Formula & Space group & System & Method & Calculated smallest direct gap [eV] \\
\hline
Na2Li2OSe & R3m & - & HSE06@PBE & 2.587 \\
CsBiF4 & R-3m & P = 3 GPa & DFT (PBEsol) & 4.584 \\